DFT results

We ran PBEsol on Si: silicon with 1 Ge and 1 Sb added, and 3 Si removed, in charge state −1, structure 55f95a and found that its energy from the start is -1.11 eV.